Relaxed structures from a DFT study of these cases:
- RuO4 adsorbed on a full inhibitor layer of diethyl sulfide (bound by Et2S → C2H5S* + C2H5*; 2.2 per nm²) on bare TiN(100)
- the reaction RuO4 → RuO3* + O* at a full inhibitor layer of diethyl sulfide (bound by Et2S → C2H5S* + C2H5*; 2.2 per nm²) on bare TiN(100)
- the reaction RuO4 → RuO3* + O* at a full inhibitor layer of diethyl sulfide (bound by Et2S → C2H5S* + C2H5*; 2.2 per nm²), less one molecule per cell, on bare TiN(100)

They can include metastable forms and reference structures, such as a clean host or a free molecule. Learned potentials proposed many of the starting structures, and made any amorphous part.

A slab (C12H30N80O4RuS3Ti80), relaxed in r2SCAN+rVV10 with the first 80 atoms held:
210
Lattice="13.3585 0 0 0 13.3585 0 0 0 25" pbc="T T F"
N 0 0 6
N 6.679 0 6
Ti 4.676 0.668 6
Ti 11.355 0.668 6
N 2.672 1.336 6
N 9.351 1.336 6
Ti 0.668 2.004 6
Ti 7.347 2.004 6
N 5.343 2.672 6
N 12.023 2.672 6
Ti 3.34 3.34 6
Ti 10.019 3.34 6
N 1.336 4.008 6
N 8.015 4.008 6
Ti 6.011 4.676 6
Ti 12.691 4.676 6
N 4.008 5.343 6
N 10.687 5.343 6
Ti 2.004 6.011 6
Ti 8.683 6.011 6
N 0 6.679 6
N 6.679 6.679 6
Ti 4.676 7.347 6
Ti 11.355 7.347 6
N 2.672 8.015 6
N 9.351 8.015 6
Ti 0.668 8.683 6
Ti 7.347 8.683 6
N 5.343 9.351 6
N 12.023 9.351 6
Ti 3.34 10.019 6
Ti 10.019 10.019 6
N 1.336 10.687 6
N 8.015 10.687 6
Ti 6.011 11.355 6
Ti 12.691 11.355 6
N 4.008 12.023 6
N 10.687 12.023 6
Ti 2.004 12.691 6
Ti 8.683 12.691 6
Ti 0 0 8.112
Ti 6.679 0 8.112
N 4.676 0.668 8.112
N 11.355 0.668 8.112
Ti 2.672 1.336 8.112
Ti 9.351 1.336 8.112
N 0.668 2.004 8.112
N 7.347 2.004 8.112
Ti 5.343 2.672 8.112
Ti 12.023 2.672 8.112
N 3.34 3.34 8.112
N 10.019 3.34 8.112
Ti 1.336 4.008 8.112
Ti 8.015 4.008 8.112
N 6.011 4.676 8.112
N 12.691 4.676 8.112
Ti 4.008 5.343 8.112
Ti 10.687 5.343 8.112
N 2.004 6.011 8.112
N 8.683 6.011 8.112
Ti 0 6.679 8.112
Ti 6.679 6.679 8.112
N 4.676 7.347 8.112
N 11.355 7.347 8.112
Ti 2.672 8.015 8.112
Ti 9.351 8.015 8.112
N 0.668 8.683 8.112
N 7.347 8.683 8.112
Ti 5.343 9.351 8.112
Ti 12.023 9.351 8.112
N 3.34 10.019 8.112
N 10.019 10.019 8.112
Ti 1.336 10.687 8.112
Ti 8.015 10.687 8.112
N 6.011 11.355 8.112
N 12.691 11.355 8.112
Ti 4.008 12.023 8.112
Ti 10.687 12.023 8.112
N 2.004 12.691 8.112
N 8.683 12.691 8.112
Ti 4.722 0.669 10.217
Ti 11.367 0.67 10.21
N 2.678 1.332 10.228
N 9.342 1.331 10.248
Ti 0.641 1.996 10.195
Ti 7.319 1.985 10.219
Ti 3.366 3.338 10.199
Ti 10.051 3.364 10.224
N 1.334 4.02 10.233
Ti 6.021 4.712 10.226
Ti 12.653 4.678 10.223
N 10.685 5.35 10.248
Ti 2.038 6.051 10.222
Ti 8.707 6.053 10.241
N 6.685 6.685 10.225
Ti 11.346 7.352 10.237
N 2.677 8.015 10.247
N 9.351 8.013 10.241
Ti 0.673 8.684 10.23
N 5.344 9.351 10.238
Ti 3.363 9.971 10.231
Ti 9.986 9.977 10.233
N 8.011 10.682 10.231
Ti 6.034 11.344 10.249
Ti 12.687 11.342 10.216
Ti 1.985 12.687 10.232
Ti 8.631 12.665 10.216
N 6.676 13.352 10.244
N 5.35 2.687 10.266
N 12.021 2.667 10.261
N 8.026 4.01 10.257
N 4.016 5.345 10.274
N -0.001 6.678 10.255
Ti 4.692 7.359 10.251
Ti 7.332 8.686 10.321
N 12.02 9.348 10.266
N 1.346 10.683 10.257
N 4.007 12.017 10.262
N 10.673 12.012 10.252
N 13.354 13.354 10.257
Ti 2.668 1.337 12.206
Ti 9.342 1.329 12.226
N 0.718 2.03 12.24
N 3.279 3.311 12.229
Ti 1.329 4.01 12.197
Ti 8.042 4.005 12.249
Ti 10.707 12.013 12.239
N 11.292 0.631 12.251
N 4.656 0.693 12.336
N 10.033 3.306 12.338
N 6.067 4.698 12.264
N 2.015 5.979 12.341
N 8.706 5.98 12.303
Ti 0.013 6.685 12.265
N 4.634 7.319 12.32
N 0.678 8.677 12.288
N 7.351 8.678 12.299
N 10.03 10.03 12.28
Ti 1.317 10.696 12.263
N 5.983 11.389 12.309
N 12.702 11.395 12.29
Ti 3.99 12.049 12.258
Ti 0.001 0.032 12.365
N 7.349 2.017 12.364
Ti 12.039 2.615 12.363
Ti 5.331 2.698 12.378
N 12.71 4.661 12.369
Ti 4.009 5.282 12.368
N 11.384 7.349 12.396
N 3.319 10.029 12.362
N 2 12.701 12.393
N 8.681 12.703 12.362
Ti 6.652 0.044 12.544
Ti 10.721 5.29 12.539
Ti 2.662 7.983 12.544
Ti 12.044 9.39 12.479
Ti 6.66 6.638 12.669
Ti 9.427 7.987 12.665
Ti 5.297 9.375 12.689
Ti 8.029 10.742 12.684
Ru 7.266 8.721 14.277
O 6.647 6.782 14.398
O 9.196 8.052 14.382
O 5.348 9.356 14.432
O 7.968 10.631 14.419
S 12.832 1.352 14.541
S 4.806 3.906 14.542
H 9.837 1.757 14.633
H 2.683 2.758 14.626
H 8.691 3.814 14.584
C 10.505 5.053 14.646
H 0.144 7.42 14.58
C 2.292 7.817 14.632
C 6.351 0.054 14.651
S 12.29 10.165 14.728
H 4.208 12.97 14.655
H 1.162 5.96 14.791
H 11.203 12.953 14.821
H 11.245 4.297 14.945
H 6.308 1.105 14.966
H 8.414 5.522 15.011
C 1.066 7.021 15.045
H 2.227 8.849 15.001
H 5.261 11.559 14.975
C 9.109 4.69 15.124
H 10.813 6.007 15.091
H 3.212 7.393 15.056
C 5.141 12.632 15.143
H 7.268 12.973 15.062
C 11.447 0.503 15.382
C 3.47 2.978 15.365
H 11.243 8.146 15.544
C 10.224 1.369 15.586
H 3.888 2.022 15.689
C 11.629 9.046 16.018
H 9.422 0.807 16.071
H 0.851 7.059 16.12
H 10.452 2.251 16.186
H 9.075 4.38 16.176
H 2.505 4.715 16.225
H 9.714 10.028 16.15
H 4.952 12.761 16.216
H 11.84 0.156 16.34
C 2.883 3.741 16.54
H 12.473 8.777 16.657
C 10.534 9.739 16.809
H 2.058 3.178 16.982
H 3.64 3.911 17.306
H 10.915 10.634 17.305
H 10.144 9.063 17.575

A slab (C12H30N80O4RuS3Ti80), relaxed in r2SCAN+rVV10 with the first 80 atoms held:
210
Lattice="13.3585 0 0 0 13.3585 0 0 0 25" pbc="T T F"
N 0 0 6
N 6.679 0 6
Ti 4.676 0.668 6
Ti 11.355 0.668 6
N 2.672 1.336 6
N 9.351 1.336 6
Ti 0.668 2.004 6
Ti 7.347 2.004 6
N 5.343 2.672 6
N 12.023 2.672 6
Ti 3.34 3.34 6
Ti 10.019 3.34 6
N 1.336 4.008 6
N 8.015 4.008 6
Ti 6.011 4.676 6
Ti 12.691 4.676 6
N 4.008 5.343 6
N 10.687 5.343 6
Ti 2.004 6.011 6
Ti 8.683 6.011 6
N 0 6.679 6
N 6.679 6.679 6
Ti 4.676 7.347 6
Ti 11.355 7.347 6
N 2.672 8.015 6
N 9.351 8.015 6
Ti 0.668 8.683 6
Ti 7.347 8.683 6
N 5.343 9.351 6
N 12.023 9.351 6
Ti 3.34 10.019 6
Ti 10.019 10.019 6
N 1.336 10.687 6
N 8.015 10.687 6
Ti 6.011 11.355 6
Ti 12.691 11.355 6
N 4.008 12.023 6
N 10.687 12.023 6
Ti 2.004 12.691 6
Ti 8.683 12.691 6
Ti 0 0 8.112
Ti 6.679 0 8.112
N 4.676 0.668 8.112
N 11.355 0.668 8.112
Ti 2.672 1.336 8.112
Ti 9.351 1.336 8.112
N 0.668 2.004 8.112
N 7.347 2.004 8.112
Ti 5.343 2.672 8.112
Ti 12.023 2.672 8.112
N 3.34 3.34 8.112
N 10.019 3.34 8.112
Ti 1.336 4.008 8.112
Ti 8.015 4.008 8.112
N 6.011 4.676 8.112
N 12.691 4.676 8.112
Ti 4.008 5.343 8.112
Ti 10.687 5.343 8.112
N 2.004 6.011 8.112
N 8.683 6.011 8.112
Ti 0 6.679 8.112
Ti 6.679 6.679 8.112
N 4.676 7.347 8.112
N 11.355 7.347 8.112
Ti 2.672 8.015 8.112
Ti 9.351 8.015 8.112
N 0.668 8.683 8.112
N 7.347 8.683 8.112
Ti 5.343 9.351 8.112
Ti 12.023 9.351 8.112
N 3.34 10.019 8.112
N 10.019 10.019 8.112
Ti 1.336 10.687 8.112
Ti 8.015 10.687 8.112
N 6.011 11.355 8.112
N 12.691 11.355 8.112
Ti 4.008 12.023 8.112
Ti 10.687 12.023 8.112
N 2.004 12.691 8.112
N 8.683 12.691 8.112
Ti 4.719 0.674 10.215
Ti 11.358 0.653 10.231
N 2.679 1.335 10.225
Ti 0.64 1.998 10.191
Ti 7.32 1.977 10.222
Ti 3.363 3.339 10.2
Ti 10.052 3.358 10.23
N 1.333 4.023 10.235
Ti 6.02 4.712 10.228
Ti 12.655 4.683 10.23
N 10.684 5.346 10.247
Ti 8.706 6.049 10.239
Ti 2.035 6.052 10.226
N 6.683 6.683 10.224
Ti 11.337 7.341 10.231
N 2.675 8.015 10.249
N 9.348 8.012 10.236
Ti 0.675 8.681 10.23
N 5.345 9.351 10.236
Ti 3.37 9.963 10.218
Ti 9.978 9.991 10.241
N 1.346 10.684 10.245
N 8.008 10.681 10.23
Ti 6.039 11.347 10.236
Ti 12.676 11.364 10.203
Ti 1.984 12.696 10.218
Ti 8.655 12.663 10.23
N 6.683 13.352 10.243
N 13.354 0.003 10.257
N 9.346 1.329 10.259
N 5.35 2.688 10.27
N 12.021 2.664 10.268
N 8.027 4.006 10.259
N 4.014 5.345 10.275
N 13.356 6.681 10.255
Ti 4.688 7.358 10.252
Ti 7.327 8.68 10.318
N 12.017 9.351 10.279
N 4.007 12.018 10.251
N 10.675 12.009 10.272
Ti 2.672 1.335 12.204
Ti 9.345 1.314 12.249
N 0.721 2.031 12.217
N 3.276 3.307 12.231
Ti 1.333 4.013 12.207
Ti 8.045 4.002 12.247
N 9.993 10.002 12.245
Ti 1.333 10.702 12.232
N 12.75 11.397 12.22
Ti 3.992 12.044 12.226
N 11.301 0.623 12.296
N 7.346 2.024 12.342
N 6.069 4.698 12.266
N 2.009 5.988 12.35
N 8.703 5.978 12.302
Ti 0.007 6.692 12.266
N 4.63 7.321 12.32
N 0.659 8.702 12.328
N 7.346 8.674 12.299
N 3.319 10.035 12.348
N 5.975 11.398 12.308
N 8.689 12.687 12.347
Ti 13.356 0.036 12.377
N 4.659 0.678 12.374
Ti 12.042 2.628 12.373
Ti 5.333 2.703 12.374
N 10.034 3.306 12.359
N 12.709 4.664 12.371
Ti 4.007 5.284 12.375
N 11.38 7.356 12.387
Ti 12.028 9.392 12.382
Ti 10.737 11.987 12.374
N 2.006 12.7 12.383
Ti 6.637 0.043 12.536
Ti 10.718 5.293 12.542
Ti 2.659 7.988 12.541
Ti 6.656 6.641 12.673
Ti 9.425 7.984 12.659
Ti 5.294 9.379 12.692
Ti 8.019 10.745 12.66
Ru 7.221 8.726 14.274
O 6.628 6.779 14.403
O 9.163 8.061 14.368
O 5.318 9.384 14.437
O 7.929 10.636 14.395
S 12.984 1.456 14.523
S 4.766 3.959 14.538
S 11.786 10.829 14.517
H 0.598 6.49 14.582
C 2.344 7.828 14.64
C 6.764 0.229 14.651
H 8.662 1.327 14.698
H 3.007 2.291 14.656
H 8.828 3.762 14.68
H 1.82 4.525 14.722
C 10.534 5.136 14.654
H 6.081 1.037 14.942
H 0.223 8.196 14.939
H 11.323 4.441 14.971
H 8.413 5.472 14.985
H 3.116 7.116 14.963
H 6.368 12.643 15.045
H 10.946 0.314 15.07
H 10.784 6.124 15.058
C 0.958 7.405 15.099
H 2.624 8.793 15.079
H 8.781 12.949 15.096
C 8.156 0.479 15.204
C 9.166 4.702 15.158
C 3.352 3.104 15.311
H 9.728 10.088 15.508
C 2.205 4.041 15.631
C 11.742 0.769 15.664
H 11.313 8.216 15.945
C 10.722 10.286 15.898
H 10.651 2.594 16.07
H 1.377 3.505 16.099
H 3.731 2.628 16.217
H 9.149 4.48 16.232
H 0.904 7.135 16.161
H 12.237 13.318 16.202
H 8.156 0.76 16.264
H 2.533 4.851 16.284
C 11.191 1.818 16.612
C 11.296 9.079 16.612
H 10.662 11.152 16.565
H 12.311 9.265 16.971
H 11.991 2.298 17.179
H 10.5 1.356 17.321
H 10.67 8.82 17.47

A slab (C12H30N80O4RuS3Ti80), relaxed in r2SCAN+rVV10 with the first 80 atoms held:
210
Lattice="13.3585 0 0 0 13.3585 0 0 0 25" pbc="T T F"
N 0 0 6
N 6.679 0 6
Ti 4.676 0.668 6
Ti 11.355 0.668 6
N 2.672 1.336 6
N 9.351 1.336 6
Ti 0.668 2.004 6
Ti 7.347 2.004 6
N 5.343 2.672 6
N 12.023 2.672 6
Ti 3.34 3.34 6
Ti 10.019 3.34 6
N 1.336 4.008 6
N 8.015 4.008 6
Ti 6.011 4.676 6
Ti 12.691 4.676 6
N 4.008 5.343 6
N 10.687 5.343 6
Ti 2.004 6.011 6
Ti 8.683 6.011 6
N 0 6.679 6
N 6.679 6.679 6
Ti 4.676 7.347 6
Ti 11.355 7.347 6
N 2.672 8.015 6
N 9.351 8.015 6
Ti 0.668 8.683 6
Ti 7.347 8.683 6
N 5.343 9.351 6
N 12.023 9.351 6
Ti 3.34 10.019 6
Ti 10.019 10.019 6
N 1.336 10.687 6
N 8.015 10.687 6
Ti 6.011 11.355 6
Ti 12.691 11.355 6
N 4.008 12.023 6
N 10.687 12.023 6
Ti 2.004 12.691 6
Ti 8.683 12.691 6
Ti 0 0 8.112
Ti 6.679 0 8.112
N 4.676 0.668 8.112
N 11.355 0.668 8.112
Ti 2.672 1.336 8.112
Ti 9.351 1.336 8.112
N 0.668 2.004 8.112
N 7.347 2.004 8.112
Ti 5.343 2.672 8.112
Ti 12.023 2.672 8.112
N 3.34 3.34 8.112
N 10.019 3.34 8.112
Ti 1.336 4.008 8.112
Ti 8.015 4.008 8.112
N 6.011 4.676 8.112
N 12.691 4.676 8.112
Ti 4.008 5.343 8.112
Ti 10.687 5.343 8.112
N 2.004 6.011 8.112
N 8.683 6.011 8.112
Ti 0 6.679 8.112
Ti 6.679 6.679 8.112
N 4.676 7.347 8.112
N 11.355 7.347 8.112
Ti 2.672 8.015 8.112
Ti 9.351 8.015 8.112
N 0.668 8.683 8.112
N 7.347 8.683 8.112
Ti 5.343 9.351 8.112
Ti 12.023 9.351 8.112
N 3.34 10.019 8.112
N 10.019 10.019 8.112
Ti 1.336 10.687 8.112
Ti 8.015 10.687 8.112
N 6.011 11.355 8.112
N 12.691 11.355 8.112
Ti 4.008 12.023 8.112
Ti 10.687 12.023 8.112
N 2.004 12.691 8.112
N 8.683 12.691 8.112
Ti 4.718 0.676 10.216
Ti 11.36 0.653 10.232
N 2.678 1.333 10.228
Ti 0.643 1.997 10.193
Ti 7.319 1.98 10.222
Ti 3.363 3.34 10.202
Ti 10.05 3.358 10.23
N 1.333 4.022 10.234
Ti 6.017 4.711 10.231
Ti 12.652 4.675 10.223
N 10.682 5.345 10.246
Ti 2.036 6.049 10.227
Ti 8.704 6.047 10.239
N 6.682 6.683 10.224
Ti 11.333 7.344 10.228
N 2.674 8.015 10.249
N 9.348 8.012 10.234
Ti 0.676 8.688 10.231
N 5.346 9.351 10.233
Ti 3.368 9.962 10.223
Ti 9.98 9.993 10.242
N 1.347 10.683 10.25
N 8.008 10.682 10.228
Ti 6.04 11.347 10.234
Ti 12.68 11.36 10.209
N 4.008 12.018 10.249
Ti 1.983 12.689 10.226
Ti 8.655 12.663 10.228
N 6.683 13.353 10.242
N 13.355 0.001 10.26
N 9.345 1.329 10.259
N 5.348 2.689 10.274
N 12.02 2.662 10.267
N 8.024 4.006 10.259
N 4.014 5.347 10.274
N 13.355 6.681 10.254
Ti 4.687 7.357 10.251
Ti 7.33 8.68 10.315
N 12.018 9.351 10.28
N 10.677 12.009 10.272
Ti 2.672 1.328 12.21
Ti 9.346 1.314 12.249
N 0.721 2.03 12.216
N 3.273 3.308 12.228
Ti 1.334 4.013 12.204
Ti 8.042 4 12.25
Ti 0.001 6.687 12.243
N 9.992 10 12.24
N 12.75 11.396 12.225
Ti 3.996 12.044 12.223
N 11.301 0.623 12.299
N 7.344 2.025 12.342
N 6.066 4.696 12.272
N 8.701 5.979 12.298
N 4.631 7.322 12.323
N 0.65 8.69 12.332
N 7.344 8.673 12.293
N 3.333 10.037 12.322
Ti 1.34 10.699 12.257
N 5.979 11.399 12.306
N 8.691 12.689 12.343
Ti 13.356 0.035 12.379
N 4.662 0.678 12.37
Ti 12.04 2.628 12.371
Ti 5.315 2.707 12.379
N 10.033 3.305 12.354
N 12.706 4.665 12.37
Ti 4.009 5.299 12.38
N 2.004 5.994 12.39
N 11.379 7.351 12.387
Ti 12.032 9.394 12.388
Ti 10.732 11.989 12.375
N 2.01 12.698 12.389
Ti 6.641 0.045 12.534
Ti 10.714 5.293 12.537
Ti 2.655 7.98 12.54
Ti 6.657 6.641 12.673
Ti 9.422 7.985 12.658
Ti 5.299 9.382 12.685
Ti 8.023 10.743 12.659
Ru 7.248 8.739 14.27
O 6.639 6.796 14.401
O 9.179 8.055 14.372
O 5.348 9.409 14.431
O 7.954 10.644 14.398
S 12.983 1.475 14.524
S 4.71 4.019 14.543
S 11.767 10.838 14.51
C 6.791 0.229 14.646
H 8.774 3.749 14.622
C 10.491 5.116 14.645
C 2.417 8.183 14.644
H 8.7 1.306 14.689
H 2.351 3.498 14.65
H 1.284 10.062 14.662
H 3.506 1.243 14.754
H 6.123 1.049 14.936
H 1.608 7.503 14.946
H 11.277 4.422 14.969
H 8.369 5.455 14.971
H 3.032 10.223 15.025
H 6.381 12.652 15.047
H 10.975 0.291 15.094
C 9.117 4.676 15.127
H 10.726 6.103 15.061
H 3.353 7.791 15.062
H 8.804 12.926 15.079
C 8.188 0.461 15.193
C 2.154 9.59 15.157
C 3.21 3.324 15.314
H 9.757 10.013 15.541
C 3.314 1.849 15.649
C 11.754 0.786 15.678
H 11.438 8.18 15.793
C 10.761 10.22 15.898
H 10.592 2.576 16.034
H 2.389 1.492 16.105
H 12.271 0.005 16.239
H 3.028 3.915 16.214
H 9.089 4.421 16.193
H 1.891 9.616 16.222
H 8.195 0.739 16.253
H 4.147 1.658 16.328
C 11.405 8.995 16.519
C 11.169 1.842 16.597
H 10.71 11.049 16.611
H 12.422 9.203 16.857
H 11.952 2.374 17.139
H 10.502 1.376 17.326
H 10.818 8.651 17.375

A slab (C12H30N80O4RuS3Ti80), relaxed in r2SCAN+rVV10 with the first 80 atoms held:
210
Lattice="13.3585 0 0 0 13.3585 0 0 0 25" pbc="T T F"
N 0 0 6
N 6.679 0 6
Ti 4.676 0.668 6
Ti 11.355 0.668 6
N 2.672 1.336 6
N 9.351 1.336 6
Ti 0.668 2.004 6
Ti 7.347 2.004 6
N 5.343 2.672 6
N 12.023 2.672 6
Ti 3.34 3.34 6
Ti 10.019 3.34 6
N 1.336 4.008 6
N 8.015 4.008 6
Ti 6.011 4.676 6
Ti 12.691 4.676 6
N 4.008 5.343 6
N 10.687 5.343 6
Ti 2.004 6.011 6
Ti 8.683 6.011 6
N 0 6.679 6
N 6.679 6.679 6
Ti 4.676 7.347 6
Ti 11.355 7.347 6
N 2.672 8.015 6
N 9.351 8.015 6
Ti 0.668 8.683 6
Ti 7.347 8.683 6
N 5.343 9.351 6
N 12.023 9.351 6
Ti 3.34 10.019 6
Ti 10.019 10.019 6
N 1.336 10.687 6
N 8.015 10.687 6
Ti 6.011 11.355 6
Ti 12.691 11.355 6
N 4.008 12.023 6
N 10.687 12.023 6
Ti 2.004 12.691 6
Ti 8.683 12.691 6
Ti 0 0 8.112
Ti 6.679 0 8.112
N 4.676 0.668 8.112
N 11.355 0.668 8.112
Ti 2.672 1.336 8.112
Ti 9.351 1.336 8.112
N 0.668 2.004 8.112
N 7.347 2.004 8.112
Ti 5.343 2.672 8.112
Ti 12.023 2.672 8.112
N 3.34 3.34 8.112
N 10.019 3.34 8.112
Ti 1.336 4.008 8.112
Ti 8.015 4.008 8.112
N 6.011 4.676 8.112
N 12.691 4.676 8.112
Ti 4.008 5.343 8.112
Ti 10.687 5.343 8.112
N 2.004 6.011 8.112
N 8.683 6.011 8.112
Ti 0 6.679 8.112
Ti 6.679 6.679 8.112
N 4.676 7.347 8.112
N 11.355 7.347 8.112
Ti 2.672 8.015 8.112
Ti 9.351 8.015 8.112
N 0.668 8.683 8.112
N 7.347 8.683 8.112
Ti 5.343 9.351 8.112
Ti 12.023 9.351 8.112
N 3.34 10.019 8.112
N 10.019 10.019 8.112
Ti 1.336 10.687 8.112
Ti 8.015 10.687 8.112
N 6.011 11.355 8.112
N 12.691 11.355 8.112
Ti 4.008 12.023 8.112
Ti 10.687 12.023 8.112
N 2.004 12.691 8.112
N 8.683 12.691 8.112
Ti 4.721 0.669 10.215
Ti 11.368 0.672 10.208
N 2.678 1.332 10.227
N 9.342 1.331 10.246
Ti 0.643 1.997 10.197
Ti 7.318 1.984 10.218
Ti 3.364 3.341 10.201
Ti 10.05 3.364 10.221
N 1.333 4.022 10.236
Ti 6.018 4.715 10.228
Ti 12.651 4.671 10.22
N 10.685 5.349 10.248
Ti 2.042 6.049 10.224
Ti 8.707 6.052 10.238
N 6.684 6.685 10.226
Ti 11.338 7.356 10.231
N 2.679 8.014 10.241
N 9.35 8.014 10.24
Ti 0.677 8.687 10.228
N 5.343 9.351 10.237
Ti 3.36 9.969 10.233
Ti 9.988 9.977 10.231
N 8.012 10.681 10.231
Ti 6.033 11.344 10.249
Ti 12.688 11.339 10.218
N 10.673 12.013 10.249
Ti 1.984 12.685 10.233
Ti 8.629 12.664 10.214
N 6.675 13.351 10.242
N 5.349 2.688 10.265
N 12.021 2.666 10.261
N 8.025 4.01 10.256
N 4.016 5.346 10.282
N 13.356 6.677 10.253
Ti 4.686 7.359 10.258
Ti 7.334 8.685 10.32
N 12.021 9.348 10.264
N 1.345 10.683 10.259
N 4.006 12.016 10.262
N 13.354 13.353 10.257
N 11.291 0.631 12.246
Ti 2.666 1.339 12.205
Ti 9.339 1.33 12.223
N 0.716 2.031 12.245
N 3.273 3.309 12.229
Ti 1.328 4.011 12.203
Ti 8.042 4.006 12.249
Ti 0.008 6.682 12.237
Ti 10.704 12.018 12.229
N 4.657 0.693 12.334
N 10.032 3.304 12.33
N 6.071 4.7 12.266
N 8.707 5.982 12.302
N 4.633 7.319 12.33
N 0.681 8.666 12.285
N 7.344 8.68 12.298
N 10.038 10.031 12.283
Ti 1.317 10.694 12.269
N 5.986 11.389 12.31
N 12.694 11.393 12.3
Ti 3.989 12.052 12.256
Ti 0.003 0.029 12.365
N 7.349 2.016 12.362
Ti 12.038 2.611 12.361
Ti 5.338 2.692 12.371
N 12.705 4.662 12.37
Ti 4.014 5.28 12.383
N 2.004 5.988 12.388
N 11.387 7.344 12.394
N 3.326 10.034 12.353
N 1.999 12.701 12.394
N 8.682 12.703 12.359
Ti 6.65 0.039 12.548
Ti 10.716 5.289 12.541
Ti 12.048 9.389 12.487
Ti 2.65 7.979 12.58
Ti 6.666 6.639 12.668
Ti 9.419 7.99 12.673
Ti 5.291 9.38 12.684
Ti 8.036 10.739 12.688
Ru 7.332 8.716 14.278
O 6.68 6.783 14.397
O 9.251 8.04 14.402
O 5.403 9.356 14.419
O 8.015 10.629 14.424
S 12.823 1.322 14.543
H 8.669 3.749 14.542
S 4.806 3.861 14.532
H 9.828 1.709 14.625
C 10.468 5.009 14.641
C 6.353 0.039 14.654
H 3.259 2.002 14.72
C 2.447 8.037 14.686
S 12.38 10.064 14.739
H 4.201 13.004 14.681
H 11.201 12.906 14.776
H 11.209 4.257 14.945
H 1.371 8.028 14.907
H 6.326 1.09 14.973
H 8.366 5.454 14.977
H 2.815 9.033 14.962
H 5.227 11.562 14.955
H 2.491 3.54 15.144
C 9.068 4.628 15.093
H 10.753 5.96 15.106
C 5.133 12.634 15.147
H 7.265 12.941 15.059
H 2.8 5.967 15.247
C 3.401 2.944 15.268
H 4.257 6.967 15.257
C 11.439 0.445 15.358
H 11.489 7.917 15.377
C 3.186 6.966 15.474
C 10.21 1.301 15.572
C 11.899 8.76 15.931
H 9.407 0.726 16.038
H 9.018 4.308 16.14
H 10.431 2.172 16.192
H 4.963 12.74 16.226
H 11.826 0.078 16.31
H 12.813 8.441 16.438
H 9.981 9.626 16.381
H 3.077 7.108 16.556
C 3.645 2.641 16.735
H 4.546 2.038 16.858
C 10.873 9.295 16.914
H 2.798 2.091 17.15
H 3.775 3.564 17.301
H 11.275 10.136 17.482
H 10.585 8.509 17.618
